DFT results

Crystal & Method & Remark & Result \\
\hline
oxygen vacancy in amorphous indium–zinc oxide (In:Zn atomic ratio 1:3) & HISS & a learned potential made the glass; not checked against measurements & standard deviation over samples of the long-range migration barrier from the deepest site (charge +2) 0.33 eV \\
an O vacancy in amorphous In-Ga-Zn oxide (In:Ga:Zn = 1:2:1) & HSE06 (relaxed in HSE06) & a learned potential made the glass; not checked against measurements & standard deviation over samples of the long-range migration barrier from the deepest site (charge +2) 0.22 eV \\
oxygen vacancy (V_O) in amorphous indium gallium zinc oxide with In:Ga:Zn = 1:4:1 & DFT (r2SCAN) & a learned potential made the glass; not checked against measurements & standard deviation over samples of the long-range migration barrier from the deepest site (charge +2) 0.33 eV \\
interstitial H in amorphous In-Ga-O with an In/Ga atomic ratio of 3/1 & DD-PBE0 & a learned potential made the glass; the activation energy is too high, to judge by measurements & standard deviation over samples of the long-range migration barrier from the deepest site (charge +1) 0.17 eV \\
oxygen vacancy (V_O) in amorphous indium gallium zinc oxide with In:Ga:Zn = 10:1:1 & HSE06 (relaxed in HSE06) & a learned potential made the glass; not checked against measurements & standard deviation over samples of the long-range migration barrier from the deepest site (charge +2) 0.09 eV \\
H at an interstitial site in low-density amorphous InGaZnO$_{4}$, ρ = 5.24 g cm⁻³ & HISS & a learned potential made the glass; the activation energy is too high, to judge by measurements & standard deviation over samples of the long-range migration barrier from the deepest site (charge +1) 0.20 eV \\
an O vacancy in amorphous In-Ga-Zn oxide (In:Ga:Zn = 1:1:2) & hybrid DFT (HSE06) & a learned potential made the glass; not checked against measurements & standard deviation over samples of the long-range migration barrier from the deepest site (charge +2) 0.18 eV \\
interstitial H in amorphous Ga-Zn-O with an Ga/Zn atomic ratio of 5/1 & DD-PBE0 & a learned potential made the glass; the activation energy is too high, to judge by measurements & standard deviation over samples of the long-range migration barrier from the deepest site (charge +1) 0.31 eV \\